Task: estimate the DFT-PBE result for Al_Si (8-fold site) in Ru5GeSi4 (space group #166) (25% Al).
Answer: density of states within about 0.4 eV of the Fermi level 0.224 states/eV per atom

Task: estimate the DFT-PBEsol result for B_C in NbScCS (space group #160) (14.3% B).
Answer: density of states within about 0.4 eV of the Fermi level 0.379 states/eV per atom

Task: estimate the RPBE result for Pt3IrSi4 (space group #6).
Answer: density of states within about 0.4 eV of the Fermi level 0.229 states/eV per atom

Q: What does DFT-PBE give for a neutral Sb vacancy in Pd2BiSb (space group P-6m2) (32-atom cell)?
A: The density of states within about 0.4 eV of the Fermi level is 0.512 states/eV per atom.

Q: What does DFT-r2SCAN give for O_i^{×} in SnTaS2 (space group #194) (32-atom cell) (remark: doubtful: the k-mesh, or the interpolation on it, may be too coarse)?
A: The density of states within about 0.4 eV of the Fermi level is 0.277 states/eV per atom.

Q: What does DFT (LDA) give for W2Ta2Se5Te3 (space group #156) (remark: doubtful)?
A: The density of states within about 0.4 eV of the Fermi level is 0.442 states/eV per atom.

Task: estimate the DFT-PBEsol result for H_i^{×} in C15 Zn2Hf (24-atom cell) (remark: doubtful: the average over energy may be far from the value at the Fermi level itself, and can even change the other way).
Answer: density of states within about 0.4 eV of the Fermi level 0.812 states/eV per atom

Q: What does WC give for Bi_Re in ReBaO3 (space group #221) (14.3% Bi)?
A: The density of states within about 0.4 eV of the Fermi level is 0.458 states/eV per atom.

Task: estimate the DFT-PBEsol result for Zn_In (3-fold site) in In2CTe (space group #160) (7.14% Zn).
Answer: density of states within about 0.4 eV of the Fermi level 0.134 states/eV per atom

Task: estimate the r2SCAN+D3(BJ)-ATM result for Br_Se (site 4 of 4) in Pt3S2Se4 (space group #156) (3.57% Br) (remark: doubtful: it relaxed to a cell whose proportions differ from the given one's by over 8%).
Answer: density of states within about 0.4 eV of the Fermi level 0.135 states/eV per atom

Q: What does DFT (LDA) give for the (11-20) surface of PdSe (space group P63/mmc) (5.7 Å film)?
A: The density of states within about 0.4 eV of the Fermi level is 0.586 states/eV per atom.

Q: What does DFT-PBE give for Al2IrMg (space group #225) (remark: doubtful)?
A: The density of states within about 0.4 eV of the Fermi level is 0.241 states/eV per atom.

Q: What does DFT-PBE give for a neutral Co-on-Mo antisite in TaMoCo4 (space group F-43m) (24-atom cell)?
A: The density of states within about 0.4 eV of the Fermi level is 1.502 states/eV per atom, the spin polarisation near the Fermi level is -19.75 %, the net spin moment of the cell is 11.17 μB and the largest spin moment on one atom is 1.386 μB.

Q: What does DFT-PBE give for Zn substituting for Ga (site 2 of 4) in Ga4B2P5Sb (space group P3m1) (1 in 16)?
A: The density of states within about 0.4 eV of the Fermi level is 0.078 states/eV per atom.

Q: What does DFT-PBE give for NbMo2Al (space group Ama2) (remark: doubtful)?
A: The density of states within about 0.4 eV of the Fermi level is 0.638 states/eV per atom.

Q: What does SCAN give for FeThB4 (space group #65)?
A: The density of states within about 0.4 eV of the Fermi level is 0.295 states/eV per atom, the spin polarisation near the Fermi level is 17.73 % and the largest spin moment on one atom is 2.176 μB.

Q: What does DFT-PBEsol give for N substituting for O (next to 2 Ru) in Sr2TiRuO6 (space group P4/mmm) (8.33% N)?
A: The density of states within about 0.4 eV of the Fermi level is 0.150 states/eV per atom, the net spin moment of the cell is 0.001 μB and the largest spin moment on one atom is 0.000 μB.

Q: What does DFT-PBEsol give for Sb_Si in TiSi (space group #65) (1 in 16)?
A: The density of states within about 0.4 eV of the Fermi level is 0.625 states/eV per atom.

Task: estimate the DFT-r2SCAN result for Ag_Cu in Cu2Sc (space group #139) (1 in 18).
Answer: density of states within about 0.4 eV of the Fermi level 0.366 states/eV per atom

Q: What does DFT-PBE give for In_Ge (site 2 of 3) in SnGe5Si2 (space group #8) (20% In)?
A: The density of states within about 0.4 eV of the Fermi level is 0.322 states/eV per atom.

Task: estimate the DFT-PBE result for NiCoFeAl (space group #139).
Answer: density of states within about 0.4 eV of the Fermi level 0.745 states/eV per atom, spin polarisation near the Fermi level -40.75 % and largest spin moment on one atom 2.649 μB

Task: estimate the DFT (LDA) result for Sb substituting for Sn in α-SnO (space group P4/nmm) (under +0.5% of biaxial strain in the (001) plane, 25% Sb).
Answer: density of states within about 0.4 eV of the Fermi level 0.219 states/eV per atom

Q: What does DFT-r2SCAN give for Bi_Ta in theta-TaN (1 in 18)?
A: The density of states within about 0.4 eV of the Fermi level is 0.078 states/eV per atom.

Q: What does DFT-r2SCAN give for InPtLaSi2 (space group #25)?
A: The density of states within about 0.4 eV of the Fermi level is 0.310 states/eV per atom.

Task: estimate the DFT-PBEsol result for In2Ga4AsSb5 (space group Pm) (remark: doubtful).
Answer: density of states within about 0.4 eV of the Fermi level 0.072 states/eV per atom

Task: estimate the DFT-PBE result for N_i^{×} in Nb2TaN3 (space group #187) (24-atom cell) (remark: doubtful).
Answer: density of states within about 0.4 eV of the Fermi level 0.207 states/eV per atom

Q: What does DFT-r2SCAN give for SnSi5C3Ge3 (space group #8)?
A: The density of states within about 0.4 eV of the Fermi level is 0.091 states/eV per atom.

Q: What does DFT-r2SCAN give for Al3InC3 (space group #187)?
A: The density of states within about 0.4 eV of the Fermi level is 0.205 states/eV per atom.

Q: What does DFT-r2SCAN give for C_N (site 1 of 2) in Ti2HfN3 (space group #71) (16.7% C)?
A: The density of states within about 0.4 eV of the Fermi level is 0.360 states/eV per atom.

Q: What does DFT-r2SCAN give for Hg_In in InAgOSe (space group #24) (25% Hg)?
A: The density of states within about 0.4 eV of the Fermi level is 0.298 states/eV per atom.

Q: What does WC give for a freestanding sheet of Sn2Ta2Se7S?
A: The density of states within about 0.4 eV of the Fermi level is 0.343 states/eV per atom and the energy of mixing from TaSnS4 and TaSnSe4 as such sheets is -4.330 meV/atom.

Task: estimate the DFT-PBE result for Ti2SnNbSr4O12 (space group #139) (remark: doubtful).
Answer: density of states within about 0.4 eV of the Fermi level 0.192 states/eV per atom